Simulation summary

(Li, Nb)-codoped w-GaN with Li on 16.7% and Nb on 16.7% of cation sites, zero external stress, random alloy modelled by one Ga32Li8Nb8N48 SQS by r²SCAN+rVV10 (remark: not checked against measurements; the gap is narrow, which makes responses unsure) => thickness coupling coefficient kt² 3.9 %
wurtzite ZnO with Li on 4.17% of the cation sites and Al on 4.17% of the cation sites, stress-free, one quasi-random Zn44Li2Al2O48 cell by DFT (PBEsol) (remark: not checked against measurements) => thickness coupling coefficient kt² 7.2 %
wurtzite Al0.75Sc0.25N with O on 12.5% of the anion sites and compensating vacancies on 4.17% of the cation sites, stress-free, one quasi-random Al34Sc12N42O6 cell by HSE06 hybrid DFT (remark: the same calculation in r2SCAN+rVV10 missed its lab check) => thickness coupling coefficient kt² 14.3 %
(Zn, Zr)-codoped w-AlN with Zn on 8.33% and Zr on 8.33% of cation sites, (0001) film, +3% epitaxial strain, one Al40Zn4Zr4N48 SQS supercell by DFT-LDA (remark: the same calculation in r2SCAN+rVV10 missed its lab check) => thickness coupling coefficient kt² 23.0 %
(Mg, Ti)-codoped w-GaN with Mg on 8.33% and Ti on 8.33% of cation sites, (0001) film, -2% epitaxial strain, one Ga40Mg4Ti4N48 SQS supercell by r2SCAN meta-GGA (remark: not checked against measurements) => thickness coupling coefficient kt² 0.9 %
wurtzite Al0.67Sc0.33N with Lu on 12.5% of the cation sites, stress-free, one quasi-random Al26Sc16Lu6N48 cell by DFT (PBEsol) (remark: the same calculation in r2SCAN+rVV10 missed its lab check) => thickness coupling coefficient kt² 32.6 %
wurtzite GaN with Sr on 4.17% of the cation sites and Zr on 4.17% of the cation sites, stress-free, one quasi-random Ga44Sr2Zr2N48 cell by r2SCAN meta-GGA (remark: not checked against measurements) => thickness coupling coefficient kt² 2.3 %
(Ca, Zr)-codoped w-AlN with Ca on 12.5% and Zr on 12.5% of cation sites, zero external stress, random alloy modelled by one Al36Ca6Zr6N48 SQS by HSE06 hybrid DFT (remark: the same calculation in r2SCAN+rVV10 missed its lab check) => thickness coupling coefficient kt² 13.4 %
Mg-doped wurtzite ZnO (50% of cations replaced), dopants in full columns along [0001], relaxed lattice, Zn24Mg24O48 simulation cell by DFT-LDA (remark: not checked against measurements) => thickness coupling coefficient kt² 14.9 %
(Be, Sn)-codoped w-GaN with Be on 4.17% and Sn on 4.17% of cation sites, zero external stress, random alloy modelled by one Ga44Be2Sn2N48 SQS by HSE06 hybrid DFT (remark: not checked against measurements) => thickness coupling coefficient kt² 1.6 %
wurtzite GaN doped with 8.33% Y on the cation sites, (0001) film, 0% epitaxial strain, one Ga44Y4N48 SQS supercell by DFT (PBEsol) (remark: not checked against measurements) => thickness coupling coefficient kt² 3.4 %
wurtzite AlN doped with 2.08% B on the cation sites, zero external stress, random alloy modelled by one Al47BN48 SQS by r²SCAN+rVV10 (remark: this method missed its lab check) => thickness coupling coefficient kt² 6.5 %
wurtzite AlN doped with 25% Y on the cation sites, zero external stress, random alloy modelled by one Al36Y12N48 SQS by DFT (PBEsol) (remark: the same calculation in r2SCAN+rVV10 missed its lab check) => thickness coupling coefficient kt² 13.0 %
wurtzite AlN with Si on 6.25% of the cation sites and compensating vacancies on 2.08% of the cation sites, stress-free, one quasi-random Al44Si3N48 cell by r2SCAN meta-GGA (remark: the same calculation in r2SCAN+rVV10 missed its lab check) => thickness coupling coefficient kt² 6.5 %
(Mg, V)-codoped w-AlN with Mg on 8.33% and V on 4.17% of cation sites, zero external stress, random alloy modelled by one Al42Mg4V2N48 SQS by DFT-LDA (remark: the same calculation in r2SCAN+rVV10 missed its lab check) => thickness coupling coefficient kt² 8.8 %
wurtzite GaN doped with 16.7% In on the cation sites, zero external stress, random alloy modelled by one Ga40In8N48 SQS by DFT-LDA (remark: not checked against measurements) => thickness coupling coefficient kt² 2.1 %